Simulation summary

| compound | space group | case | theory | remark | result | expt. |
|---|---|---|---|---|---|---|
| TaNbC | P2/m | - | WC | - | D(E) averaged from about 0.4 eV below to about 0.4 eV above EF 0.396 states/eV per atom | - |
| Hf2ZrNb3N6 | P3m1 | +2% biaxial strain in the (0001) plane, other dimensions held | DFT (LDA) | - | D(E) averaged from about 0.4 eV below to about 0.4 eV above EF 0.399 states/eV per atom; strain-induced change in total energy 18.32 meV atom⁻¹; mean in-plane normal stress in the tension-positive convention 13.33 GPa | - |
| TaW₂MoS₈ | P3m1 | ε_[11̄00] = +3%, uniaxial | DFT (r2SCAN) | - | D(E) averaged from about 0.4 eV below to about 0.4 eV above EF 0.167 states/eV per atom | - |
| CoAg₃Cu₂Sn₆ | P3̄m1 | ε_[112̄0] = +2%, uniaxial | DFT (PBEsol) | - | D(E) averaged from about 0.4 eV below to about 0.4 eV above EF 0.461 states/eV per atom; strain-induced change in total energy 1.182 meV atom⁻¹; stress along the uniaxial loading direction (positive for tension) 1.085 GPa | - |
| ThCr2Si2-type LaCo₂P₂ | - | treated as non-magnetic | WC | - | D(E) averaged from about 0.4 eV below to about 0.4 eV above EF 0.802 states/eV per atom | - |
| CeYCo₆B₄ | P6/mmm | - | DFT (PBEsol) | - | D(E) averaged from about 0.4 eV below to about 0.4 eV above EF 0.584 states/eV per atom; Hill-averaged shear modulus GH 124.1 GPa; Young's modulus E in the Hill approximation 315.1 GPa; elastic constant C11 407.6 GPa; elastic constant C12 105.7 GPa; elastic constant C13 174.8 GPa | - |
| Rb4Au7Sn2 | R-3m | +2.25% biaxial strain in the (11-20) plane | LAK | - | D(E) averaged from about 0.4 eV below to about 0.4 eV above EF 0.251 states/eV per atom | - |
| PtNi₇Si₄ | P3̄m1 | at a pressure of 5 GPa | DFT (PBE) | - | D(E) averaged from about 0.4 eV below to about 0.4 eV above EF 0.484 states/eV per atom | - |
| Lu2ScGa9 | P-3m1 | - | DFT (PBE) | doubtful | D(E) averaged from about 0.4 eV below to about 0.4 eV above EF 0.404 states/eV per atom | - |
| TaWO₄ | Pmn2₁ | - | DFT (r2SCAN) | - | D(E) averaged from about 0.4 eV below to about 0.4 eV above EF 0.336 states/eV per atom | - |
| Zr₃Mo₂AlN₆ | P3m1 | ε_[0001] = +1.5%, uniaxial | DFT (PBEsol) | - | D(E) averaged from about 0.4 eV below to about 0.4 eV above EF 0.346 states/eV per atom; strain-induced change in total energy 4.236 meV atom⁻¹; stress along the uniaxial loading direction (positive for tension) 8.512 GPa | - |
| MnSe₂ | Pa3̄ | opposite spins on successive (001) layers | DFT (PBE) | - | D(E) averaged from about 0.4 eV below to about 0.4 eV above EF 0.722 states/eV per atom; largest local magnetic moment (spin contribution) 2.030 μ_B; total energy relative to the ferromagnetically initialized calculation -49.44 meV per Mn atom | MnSe2 (cubic, Pa-3): ordered moment 5 μB (for Mn, 4.2 K) |
| ordered CoGe₀.₂₅Si₀.₇₅ | P2₁ | - | DFT (r2SCAN) | - | D(E) averaged from about 0.4 eV below to about 0.4 eV above EF 0.540 states/eV per atom | - |
| ordered CuS₀.₅Se₀.₅ | P3m1 | biaxially strained by +2% in the (0001) plane | DFT (PBEsol) | - | D(E) averaged from about 0.4 eV below to about 0.4 eV above EF 0.347 states/eV per atom; strain-induced change in total energy 7.870 meV atom⁻¹; mean in-plane normal stress in the tension-positive convention 3.607 GPa | - |
| CrAu₄ | I4/m | treated as non-magnetic | WC | doubtful | D(E) averaged from about 0.4 eV below to about 0.4 eV above EF 1.489 states/eV per atom | - |
| TaNb₂N₃ | P2₁/m | under uniaxial strain of +2% in the [001] direction, other dimensions fixed | DFT (r2SCAN) | - | D(E) averaged from about 0.4 eV below to about 0.4 eV above EF 0.412 states/eV per atom; strain-induced change in total energy 4.808 meV atom⁻¹; stress along the uniaxial loading direction (positive for tension) 6.726 GPa | - |